Relaxed structures from a DFT study of interstitial In near the interface of amorphous HfO2 on amorphous InGaZn4O7

They can include metastable forms and reference structures, such as a clean host or a free molecule. Learned potentials proposed many of the starting structures, and made any amorphous part.

A periodic cell (Ga11Hf40In12O157Zn44, net moment 1 μB), relaxed in r2SCAN:
264
Lattice="11 0 0 0 11 0 0 0 26.5684" pbc="T T T"
O 4.394 8.595 0.119
O 10.946 7.1 0.544
O 2.953 6.458 0.649
In 1.508 2.5 0.814
O 9.718 9.485 0.838
O 6.773 8.953 0.901
Zn 0.157 10.774 1.008
Zn 7.335 7.091 1.099
O 6.179 5.524 1.304
Zn 5.896 1.781 1.419
Zn 2.865 8.353 1.426
O 1.869 9.954 1.435
O 1.301 4.458 1.452
O 5.175 10.964 1.504
In 7.994 10.496 1.564
O 10.879 1.568 1.93
Zn 4.427 5.986 1.95
Zn 3.329 0.038 2.131
O 7.811 1.444 2.242
Zn 10.165 7.927 2.159
O 2.637 1.841 2.459
Zn 5.552 9.141 2.501
O 5.39 3.221 2.574
Ga 9.326 2.344 2.672
O 8.903 4.105 2.669
Zn 6.923 4.332 2.684
O 8.422 7.262 2.754
O 4.26 7.787 2.848
Zn 1.465 5.153 3.197
O 3.443 5.413 3.596
O 0.107 6.471 3.648
O 7.057 9.975 3.564
Zn 1.005 1.808 3.666
In 3.727 3.209 3.741
O 10.289 9.149 3.866
O 3.994 10.543 3.981
In 9.019 5.723 4.086
Zn 5.78 0.246 4.363
O 10.043 1.823 4.392
O 1.698 3.51 4.427
Ga 3.635 7.054 4.548
Zn 8.232 8.735 4.47
O 7.076 4.866 4.604
O 2.196 8.342 4.552
Ga 0.413 7.928 4.74
Zn 10.172 10.899 4.711
O 4.985 2.041 5.02
O 1.275 0.289 5.101
Ga 2.74 10.025 5.152
Zn 6.391 3.304 5.445
O 8.248 7.2 5.63
O 5.007 7.334 5.743
Zn 9.527 3.032 5.831
O 9.995 4.94 5.848
Zn 1.01 4.71 5.863
Zn 6.526 6.124 6.061
O 8.939 10.259 6.08
O 7.805 2.182 6.282
O 2.328 6.096 6.278
O 5.984 10.789 6.363
Ga 1.18 1.392 6.622
O 0.091 7.91 6.554
Zn 4.679 1.284 6.749
Zn 5.357 8.949 6.744
Ga 7.706 0.4 6.845
O 5.339 4.502 6.844
O 3.283 9.468 6.875
O 0.48 3.055 6.953
In 9.431 6.661 7.294
O 2.843 1.128 7.392
Zn 3.745 5.412 7.415
Zn 10.319 9.586 7.399
Zn 2.025 7.726 7.498
O 0.002 0.435 7.688
O 7.593 5.633 7.971
O 6.357 8.391 8.376
Ga 2.68 10.475 8.444
O 5.215 1.994 8.499
In 6.347 3.755 8.523
In 9.184 3.443 8.574
O 7.689 0.277 8.7
Zn 0.954 4.013 8.666
O 1.354 9.197 8.727
O 10.458 5.331 8.767
O 3.48 6.96 8.844
O 9.45 8.388 8.758
O 2.805 4.184 8.883
Zn 3.339 2.329 9.233
Ga 0.272 0.95 9.442
Zn 5.768 0.461 9.521
Zn 4.654 8.383 9.48
In 6.758 6.538 9.645
O 4.178 10.262 9.596
O 2.06 0.789 9.836
O 10.9 2.71 9.816
In 7.765 9.373 9.781
O 5.369 4.954 10.091
In 10.984 8.993 10.34
O 10.098 10.958 10.39
Zn 8.135 1.359 10.523
In 3.307 5.581 10.473
Ga 10.285 5.949 10.515
O 7.325 3.167 10.589
O 8.444 6.172 10.918
O 0.639 7.094 10.923
O 6.05 8.041 10.906
O 4.055 2.13 11.077
O 6.876 10.968 11.084
In 3.338 0.008 11.543
Zn 5.544 3.355 11.468
O 8.995 8.895 11.501
Zn 10.735 2.658 11.822
Zn 8.369 4.372 11.766
O 10.384 4.574 11.765
O 1.573 9.791 11.893
O 2.264 4.622 12.076
O 3.721 6.897 12.15
Zn 2.073 7.959 12.176
O 9.071 1.62 12.323
Zn 9.452 10.659 12.264
Zn 2.704 2.694 12.402
Zn 8.296 7.462 12.594
Ga 5.169 7.971 12.626
O 4.702 9.764 12.613
O 0.995 1.825 12.978
Zn 6.375 10.791 12.956
Zn 0.581 5.433 13.109
O 5.118 4.044 13.23
O 6.558 7.032 13.447
O 3.677 0.952 13.483
Zn 3.462 5.148 13.624
O 8.159 4.117 13.651
Zn 1.052 10.877 13.705
O 6.515 1.633 13.781
O 1.373 7.131 13.764
Ga 8.25 2.278 13.91
O 9.541 6.671 13.897
O 10.219 9.983 13.892
Zn 6.451 5.106 14.046
O 7.19 9.589 14.267
O 2.923 3.222 14.394
Zn 10.739 8.128 14.354
O 10.921 4.274 14.648
Zn 4.07 10.277 14.618
Hf 4.775 2.252 14.694
O 4.524 8.216 14.726
O 2.176 9.722 14.873
Hf 1.119 2.694 15.004
O 9.325 1.537 15.204
Hf 9.271 5.262 15.365
Hf 2.575 7.722 15.425
Hf 8.75 10.329 15.387
O 3.086 5.764 15.45
O 0.987 0.855 15.61
Hf 6.513 7.852 15.554
O 7.264 5.905 15.654
O 4.749 0.697 16.029
O 5.085 3.772 16.059
O 8.472 8.35 16.124
O 0.648 7.924 16.164
O 8.194 3.76 16.265
O 7.518 0.474 16.524
O 10.259 9.991 16.63
O 1.827 3.316 16.814
Hf 1.316 10.281 16.881
O 5.364 6.579 17.018
O 5.875 9.114 17.017
Hf 3.377 4.644 17.14
O 9.812 6.023 17.145
O 2.903 8.784 17.184
Hf 8.717 2.061 17.258
Hf 6.597 4.717 17.404
Hf 10.111 8.026 17.487
Hf 5.839 0.083 17.671
O 1.955 0.699 18.089
O 10.244 3.507 18.077
Hf 4.462 7.925 18.201
O 10.165 1.022 18.292
O 2.967 6.241 18.328
O 7.232 2.877 18.357
Hf 0.906 2.303 18.518
O 4.88 4.284 18.516
O 0.343 9.384 18.653
O 7.676 5.821 18.757
O 8.746 8.664 18.916
O 7.513 0.316 18.984
O 4.729 9.881 18.971
O 5.084 1.488 19.206
O 2.314 3.804 19.213
Hf 9.564 5.108 19.195
O 0.272 6.834 19.315
Hf 9.361 10.599 19.572
O 5.623 7.413 19.832
Hf 4.182 3.225 20.094
Hf 1.831 5.665 20.098
Hf 7.207 1.987 20.337
Hf 7.653 7.676 20.292
O 8.648 3.637 20.392
Hf 1.07 8.768 20.391
O 0.631 1.989 20.513
O 2.744 7.559 20.633
O 2.392 10.308 20.564
Hf 4.351 10.965 20.562
O 10.946 4.662 20.735
O 8.989 1.118 20.846
O 8.976 6.397 20.94
O 5.891 3.413 21.11
O 10.874 10.336 21.055
O 3.332 1.665 21.184
O 3.56 4.982 21.203
O 8.343 9.51 21.277
O 6.165 0.504 21.421
Hf 10.019 2.736 21.567
Hf 4.684 7.363 21.675
Hf 1.582 0.713 21.844
O 4.706 9.432 21.89
O 10.95 7.968 22.059
O 6.706 7.972 22.154
O 1.397 5.917 22.317
Hf 10.204 5.888 22.482
O 5.746 5.872 22.636
O 7.839 2.517 22.658
Hf 6.593 10.022 22.709
Hf 9.886 9.854 22.848
O 10.835 1.133 22.947
O 1.707 3.209 22.923
Hf 6.536 4.057 22.975
O 1.635 9.699 22.997
Hf 2.927 4.636 23.144
O 10.289 3.93 23.202
O 8.27 5.471 23.44
O 3.568 7.279 23.365
Hf 1.536 7.689 23.46
O 8.282 10.873 23.55
O 4.616 3.465 23.617
O 2.388 0.963 23.768
O 8.834 8.249 23.772
Hf 7.103 7.062 24.092
O 5.723 0.578 24.212
Hf 0.525 2.449 24.485
O 10.95 6.702 24.471
O 6.056 8.874 24.494
Hf 7.752 1.489 24.646
O 10.781 9.656 24.729
Hf 4.072 1.857 24.833
O 2.448 5.661 24.847
Zn 9.131 4.129 24.903
O 7.178 3.559 24.969
Hf 1.851 10.408 24.994
O 9.537 2.08 25.106
O 5.596 6.09 25.245
O 2.137 8.386 25.284
O 2.4 2.909 25.543
Hf 3.908 7.137 25.466
Hf 9.843 8.085 25.638
O 10.979 4.093 25.73
O 3.668 0.009 25.761
O 8.183 6.984 25.901
O 0.827 0.869 26.009
Hf 5.561 10.162 26.055
O 7.29 0.356 26.289
Zn 5.905 4.378 26.265
O 5.103 2.583 26.367
Hf 1.086 5.631 26.396

A periodic cell (Ga11Hf40In12O157Zn44, charge +2, net moment 1 μB), relaxed in r2SCAN:
264
Lattice="11 0 0 0 11 0 0 0 26.5684" pbc="T T T"
O 4.352 8.575 0.144
O 10.94 7.068 0.525
O 2.914 6.425 0.649
In 1.446 2.462 0.828
O 6.742 8.907 0.912
O 9.69 9.436 0.882
Zn 7.265 7.043 1.03
Zn 0.13 10.73 1.03
O 6.125 5.498 1.313
Zn 5.862 1.731 1.41
Zn 2.792 8.31 1.414
O 1.24 4.418 1.455
In 7.952 10.459 1.547
O 5.124 10.918 1.525
O 1.796 9.898 1.572
O 10.817 1.501 2.034
Zn 4.376 5.975 1.953
Zn 10.169 7.875 2.119
Zn 3.288 10.998 2.147
O 7.736 1.351 2.339
O 2.588 1.799 2.462
Zn 5.463 9.097 2.459
O 5.378 3.166 2.591
O 8.848 4.014 2.582
Zn 6.874 4.307 2.663
O 8.426 7.127 2.723
Ga 9.247 2.257 2.755
O 4.171 7.758 2.867
Zn 1.47 5.112 3.179
O 3.418 5.353 3.596
O 0.096 6.469 3.606
O 6.986 9.888 3.569
Zn 0.945 1.745 3.683
In 3.704 3.139 3.727
In 9.094 5.553 3.967
O 10.132 9.118 3.962
O 3.938 10.591 4.051
Zn 8.106 8.471 4.153
Zn 5.764 0.183 4.398
O 1.675 3.434 4.435
O 9.848 1.8 4.539
O 7.121 4.899 4.59
Ga 3.541 7.006 4.567
O 2.119 8.35 4.558
Ga 0.352 7.918 4.727
Zn 9.947 10.881 4.723
O 5.043 2.042 5.04
O 1.165 0.276 5.133
Ga 2.633 10.038 5.131
Zn 6.362 3.371 5.438
O 4.954 7.386 5.692
O 10.008 4.947 5.777
O 8.114 7.334 5.775
Zn 1.067 4.684 5.855
Zn 6.409 6.115 6.01
Zn 9.559 3.035 6.101
O 2.366 6.091 6.183
O 8.804 10.361 6.319
O 5.984 10.818 6.429
Ga 1.202 1.475 6.585
O 0.071 7.848 6.565
Zn 4.66 1.333 6.772
O 7.746 2.488 6.756
O 5.332 4.526 6.838
Zn 5.015 8.971 6.798
O 0.457 3.103 6.926
O 3.096 9.492 6.907
Ga 7.595 0.635 7.021
Zn 7.681 8.767 7.013
In 9.458 6.394 7.273
O 2.832 1.163 7.393
Zn 3.697 5.343 7.439
Zn 2 7.652 7.513
In 10.447 9.606 7.577
O 0.016 0.586 7.711
O 7.615 5.551 7.976
O 6.243 8.422 8.266
In 6.533 3.725 8.434
O 5.218 2.047 8.513
Ga 2.629 10.541 8.497
O 9.047 8.402 8.565
Zn 0.665 3.963 8.728
O 10.745 5.666 8.735
O 3.437 6.975 8.745
O 7.66 0.338 8.823
O 1.223 9.248 8.789
O 2.619 4.208 8.878
Zn 3.325 2.427 9.217
Ga 0.225 1.091 9.491
In 6.793 6.55 9.611
O 4.145 10.27 9.614
Zn 5.718 0.574 9.656
Zn 4.531 8.342 9.703
O 2.023 0.841 9.847
O 10.659 2.745 9.865
O 5.347 5.016 10.014
In 7.728 9.478 10.001
O 10.092 10.952 10.348
O 7.348 3.253 10.434
In 3.277 5.6 10.412
Zn 8.213 1.503 10.486
Ga 10.348 6.032 10.475
In 0.112 9.144 10.666
O 6.237 8.156 10.843
O 8.5 6.228 10.871
O 0.648 7.201 11.037
O 4.06 2.203 11.054
O 6.901 0.121 11.179
Zn 5.559 3.479 11.383
In 3.377 0.102 11.57
Zn 8.46 4.38 11.637
O 3.83 7.364 11.555
O 9.075 8.95 11.561
O 10.482 4.676 11.74
Zn 10.764 2.75 11.833
O 1.646 9.889 11.993
O 2.415 4.781 12.156
Zn 2.174 8.015 12.223
O 9.083 1.705 12.321
Zn 9.404 10.777 12.314
Zn 2.731 2.778 12.414
Zn 8.368 7.443 12.578
Ga 5.231 8.07 12.609
O 4.777 9.86 12.608
O 1.026 1.898 12.971
Zn 6.405 10.899 13.045
Zn 0.579 5.537 13.129
O 5.144 4.069 13.205
O 6.594 7.062 13.369
O 3.709 1.005 13.481
O 8.21 4.184 13.548
Zn 3.493 5.039 13.81
O 1.472 7.184 13.764
Zn 1.076 10.944 13.767
O 6.565 1.707 13.86
Ga 8.294 2.369 13.936
O 9.625 6.715 13.888
O 10.251 10.03 13.878
Zn 6.507 5.139 13.961
O 7.216 9.61 14.266
O 2.922 3.215 14.425
Zn 10.795 8.184 14.372
O 10.93 4.316 14.636
O 4.534 8.17 14.602
Zn 4.083 10.308 14.611
Hf 4.802 2.271 14.727
O 2.216 9.746 14.905
Hf 1.097 2.72 15.024
O 9.376 1.572 15.196
Hf 9.283 5.302 15.355
Hf 8.78 10.338 15.398
O 3.068 5.774 15.522
Hf 2.608 7.739 15.456
Hf 6.537 7.87 15.531
O 1.009 0.872 15.62
O 7.269 5.922 15.602
O 4.767 0.701 16.021
O 5.056 3.799 16.068
O 8.488 8.356 16.114
O 8.188 3.766 16.195
O 0.674 7.899 16.159
O 7.557 0.479 16.531
O 10.302 9.976 16.611
O 1.8 3.334 16.826
Hf 1.349 10.298 16.909
O 5.386 6.605 16.997
O 5.865 9.132 16.969
O 9.809 6.027 17.141
Hf 8.738 2.092 17.238
Hf 3.353 4.649 17.214
O 2.932 8.803 17.198
Hf 6.591 4.723 17.376
Hf 10.14 8.023 17.497
Hf 5.859 0.089 17.673
O 1.97 0.726 18.106
O 10.226 3.512 18.067
Hf 4.495 7.932 18.201
O 10.164 1.017 18.282
O 7.233 2.878 18.32
O 2.987 6.272 18.374
Hf 0.892 2.312 18.528
O 4.891 4.291 18.529
O 0.375 9.38 18.645
O 7.666 5.814 18.732
O 8.761 8.664 18.915
O 7.496 0.3 18.996
O 4.765 9.883 18.971
O 5.089 1.495 19.208
O 2.314 3.825 19.205
Hf 9.543 5.111 19.197
O 0.259 6.831 19.305
Hf 9.35 10.605 19.57
O 5.62 7.409 19.842
Hf 4.18 3.227 20.105
Hf 1.808 5.672 20.126
Hf 7.191 1.983 20.322
Hf 7.65 7.692 20.299
O 8.628 3.628 20.387
Hf 1.062 8.778 20.405
O 0.612 1.995 20.517
O 2.384 10.315 20.571
Hf 4.344 10.966 20.559
O 10.922 4.662 20.741
O 2.704 7.553 20.705
O 8.967 1.114 20.846
O 8.951 6.391 20.941
O 5.885 3.407 21.116
O 10.855 10.336 21.051
O 3.322 1.669 21.183
O 3.549 4.973 21.218
O 8.329 9.507 21.28
O 6.148 0.507 21.431
Hf 9.992 2.731 21.574
Hf 4.672 7.349 21.684
Hf 1.566 0.724 21.844
O 4.688 9.425 21.883
O 10.935 7.95 22.056
O 6.69 7.967 22.163
O 1.377 5.884 22.328
Hf 10.179 5.88 22.487
O 7.829 2.504 22.677
O 5.732 5.863 22.66
Hf 6.56 10.018 22.715
Hf 9.866 9.845 22.845
O 10.808 1.117 22.95
O 1.68 3.172 22.918
Hf 6.517 4.039 22.984
O 1.588 9.688 22.991
Hf 2.901 4.598 23.144
O 10.271 3.914 23.214
O 8.248 5.446 23.446
O 3.567 7.283 23.382
Hf 1.537 7.671 23.439
O 4.593 3.441 23.631
O 8.255 10.844 23.569
O 2.357 0.946 23.778
O 8.83 8.212 23.76
Hf 7.081 7.045 24.082
O 5.684 0.552 24.23
Hf 0.488 2.434 24.487
O 10.949 6.681 24.466
O 6.029 8.855 24.51
Hf 7.727 1.472 24.648
O 10.738 9.662 24.748
Hf 4.03 1.839 24.847
O 2.442 5.638 24.842
Zn 9.095 4.111 24.908
O 7.144 3.535 24.982
Hf 1.803 10.39 24.98
O 9.508 2.051 25.121
O 5.582 6.085 25.27
O 2.108 8.377 25.278
Hf 3.887 7.12 25.469
O 2.352 2.892 25.555
Hf 9.837 8.052 25.611
O 10.937 4.069 25.734
O 3.618 10.985 25.779
O 8.177 6.957 25.893
Hf 5.511 10.143 26.049
O 0.793 0.841 26.057
O 7.228 0.358 26.32
Zn 5.853 4.352 26.253
O 5.053 2.563 26.389
Hf 1.067 5.59 26.374

A periodic cell (Ga11Hf40In12O157Zn44, charge +2, net moment 1 μB), relaxed in r2SCAN:
264
Lattice="11 0 0 0 11 0 0 0 26.5684" pbc="T T T"
O 4.425 8.619 0.114
O 10.979 7.129 0.539
O 2.98 6.483 0.627
In 1.531 2.53 0.806
O 9.737 9.515 0.836
O 6.812 8.977 0.871
Zn 0.176 10.802 0.995
Zn 7.362 7.114 1.079
O 6.198 5.561 1.306
Zn 5.938 1.802 1.385
O 1.334 4.486 1.443
Zn 2.863 8.381 1.374
O 1.877 9.981 1.452
In 8.012 10.529 1.543
O 5.206 10.986 1.513
Zn 4.444 6.039 1.927
O 10.908 1.59 1.962
Zn 3.349 0.074 2.089
Zn 10.193 7.956 2.135
O 7.836 1.454 2.282
Zn 5.57 9.146 2.439
O 2.664 1.879 2.452
O 5.452 3.229 2.582
Ga 9.35 2.367 2.688
O 8.934 4.13 2.651
Zn 6.964 4.365 2.653
O 8.449 7.281 2.754
O 4.256 7.834 2.838
Zn 1.515 5.187 3.177
O 7.067 9.974 3.544
O 3.487 5.449 3.59
O 0.147 6.492 3.629
Zn 1.032 1.847 3.669
In 3.769 3.244 3.708
O 10.309 9.164 3.846
O 3.982 10.636 3.966
In 9.074 5.734 4.061
Zn 5.787 0.259 4.279
O 10.024 1.854 4.429
O 1.748 3.535 4.423
Zn 8.241 8.71 4.405
Ga 3.662 7.101 4.532
O 7.132 4.886 4.603
O 2.211 8.377 4.588
Zn 10.19 10.922 4.635
Ga 0.427 7.945 4.724
O 5.067 2.071 4.994
O 1.268 0.301 5.105
Ga 2.759 10.068 5.126
Zn 6.425 3.346 5.399
O 8.265 7.217 5.635
O 5.037 7.443 5.718
Zn 1.04 4.715 5.847
O 10.044 4.985 5.824
Zn 9.614 3.087 5.919
Zn 6.506 6.198 5.965
O 8.944 10.29 6.017
O 2.322 6.143 6.21
O 6.003 10.856 6.333
O 0.068 7.913 6.53
Ga 1.13 1.363 6.636
O 7.891 2.334 6.556
Ga 7.718 0.437 6.719
Zn 4.644 1.32 6.689
O 5.192 4.593 6.677
Zn 5.401 9.012 6.775
O 3.364 9.564 6.841
O 0.443 3.024 6.902
In 9.433 6.58 7.276
Zn 10.288 9.556 7.327
O 2.821 1.194 7.386
Zn 3.61 5.392 7.429
Zn 2.038 7.745 7.399
O 10.954 0.397 7.708
O 7.477 5.692 7.956
In 6.204 3.96 8.349
O 5.178 2.117 8.408
Ga 2.719 10.533 8.397
O 6.414 8.569 8.479
O 7.798 0.443 8.593
O 1.446 9.206 8.611
Zn 0.603 3.895 8.663
O 10.487 5.459 8.731
O 3.423 6.981 8.822
O 9.511 8.412 8.805
O 2.531 4.197 8.856
In 8.511 2.406 9.035
Zn 3.233 2.397 9.187
Zn 5.708 0.651 9.485
Ga 0.213 0.825 9.49
Zn 4.614 8.41 9.497
O 4.191 10.318 9.55
In 6.775 6.65 9.663
In 7.947 9.607 9.69
O 2.002 0.797 9.822
O 10.495 2.508 9.773
O 5.262 5.008 9.973
In 0.227 8.915 10.235
In 3.115 5.598 10.425
O 10.126 10.689 10.422
Ga 10.249 5.921 10.466
O 7.29 3.147 10.732
O 8.438 6.229 10.928
O 6.697 0.083 10.991
O 4.036 2.14 10.975
O 0.6 7.052 10.997
O 5.782 7.863 10.962
Zn 5.331 3.58 11.347
In 3.429 10.953 11.512
O 10.362 4.511 11.678
O 8.368 9.095 11.698
Zn 8.36 4.432 11.801
O 1.652 9.723 11.796
Zn 10.566 2.584 11.892
Zn 7.136 1.628 12.027
O 2.184 4.493 11.994
O 3.56 6.724 12.211
Zn 2.033 7.95 12.35
Zn 9.455 10.679 12.279
Zn 2.646 2.582 12.368
Zn 6.621 9.89 12.539
O 9.018 1.574 12.615
Zn 8.258 7.402 12.637
O 4.672 9.583 12.6
Ga 5.01 7.731 12.726
O 0.933 1.718 12.914
Zn 0.558 5.329 13.069
O 5.044 4.03 13.19
O 3.757 0.907 13.372
O 6.523 6.918 13.467
Zn 3.339 5.038 13.604
O 8.163 4.174 13.652
Zn 1.085 10.775 13.675
O 1.331 6.988 13.827
O 6.614 1.827 13.894
O 9.531 6.648 13.885
O 10.236 9.89 13.858
Zn 6.397 5.007 14.104
O 7.19 9.494 14.321
Ga 8.344 2.432 14.371
O 2.839 3.108 14.354
Zn 10.754 8.057 14.418
Zn 4.124 10.205 14.538
O 10.861 4.182 14.576
Hf 4.752 2.22 14.667
O 4.543 8.077 14.722
O 2.239 9.534 14.712
Hf 1.022 2.56 15.001
Hf 9.272 5.241 15.34
O 9.622 1.538 15.381
O 3.064 5.664 15.436
Hf 8.805 10.255 15.391
O 1.185 0.689 15.522
Hf 2.594 7.629 15.469
Hf 6.54 7.794 15.572
O 7.282 5.834 15.691
O 4.758 0.64 15.972
O 5.065 3.734 16.033
O 8.192 3.575 16.12
O 8.524 8.299 16.127
O 0.683 7.885 16.21
O 7.555 0.497 16.406
O 10.306 9.94 16.64
O 1.763 3.245 16.77
Hf 1.369 10.222 16.902
O 5.387 6.586 17.024
O 5.918 9.108 16.997
Hf 3.338 4.577 17.128
O 9.808 5.958 17.126
O 2.955 8.802 17.155
Hf 8.762 1.974 17.379
Hf 6.6 4.708 17.422
Hf 10.152 7.962 17.534
Hf 5.876 0.085 17.6
O 1.988 0.669 18.081
O 10.228 3.453 18.127
Hf 4.493 7.928 18.201
O 10.27 0.956 18.312
O 2.951 6.238 18.251
O 7.313 2.996 18.39
Hf 0.936 2.274 18.52
O 4.884 4.3 18.485
O 0.391 9.334 18.688
O 7.693 5.849 18.753
O 7.641 0.468 18.851
O 8.755 8.692 18.9
O 4.787 9.906 18.936
O 2.344 3.813 19.143
O 5.148 1.512 19.165
Hf 9.578 5.101 19.199
O 0.226 6.756 19.234
Hf 9.408 10.588 19.6
O 5.646 7.424 19.825
Hf 1.842 5.675 20.047
Hf 4.213 3.243 20.079
Hf 7.678 7.679 20.274
Hf 7.249 2.042 20.355
Hf 1.143 8.826 20.438
O 0.689 2.008 20.52
O 8.668 3.68 20.468
Hf 4.409 10.998 20.525
O 2.784 7.562 20.562
O 2.445 10.345 20.571
O 10.983 4.662 20.736
O 9.029 1.152 20.833
O 9.01 6.417 20.931
O 5.909 3.453 21.098
O 10.917 10.379 21.065
O 3.386 1.689 21.165
O 3.545 4.962 21.175
O 8.38 9.538 21.264
O 6.23 0.508 21.369
Hf 10.082 2.754 21.568
Hf 4.711 7.405 21.671
Hf 1.636 0.751 21.861
O 4.746 9.468 21.863
O 6.742 7.994 22.139
O 10.981 7.991 22.055
O 1.42 5.946 22.299
Hf 10.228 5.9 22.468
O 5.748 5.905 22.626
O 7.809 2.513 22.662
Hf 6.631 10.041 22.692
O 1.709 3.199 22.902
Hf 9.924 9.887 22.858
O 10.87 1.147 22.957
Hf 6.549 4.091 22.972
O 1.659 9.712 22.985
Hf 2.923 4.637 23.118
O 10.303 3.947 23.211
O 3.584 7.341 23.349
O 8.284 5.495 23.425
Hf 1.549 7.7 23.476
O 4.627 3.494 23.61
O 8.309 10.893 23.552
O 2.446 0.973 23.766
O 8.858 8.282 23.773
Hf 7.133 7.088 24.083
O 5.738 0.601 24.204
Hf 0.528 2.478 24.494
O 10.964 6.715 24.474
O 6.072 8.898 24.479
Hf 7.766 1.524 24.627
O 10.815 9.678 24.733
Hf 4.096 1.89 24.833
O 2.464 5.704 24.814
Zn 9.142 4.165 24.91
O 7.195 3.593 24.966
Hf 1.88 10.433 24.988
O 9.549 2.104 25.11
O 5.625 6.119 25.238
O 2.162 8.417 25.293
Hf 3.94 7.169 25.441
O 2.41 2.946 25.525
Hf 9.865 8.107 25.632
O 10.989 4.12 25.738
O 3.688 0.045 25.785
O 8.214 6.993 25.893
O 0.852 0.898 26.013
Hf 5.582 10.191 26.032
O 7.282 0.417 26.3
Zn 5.92 4.414 26.253
O 5.111 2.627 26.374
Hf 1.111 5.656 26.377
